Computed values

1. Cu₂TeBr₆ (R-3, no. 148), two-dimensional (2D) nanosheet, 1L: rVV10 energy of cleavage 0.3 J/m^2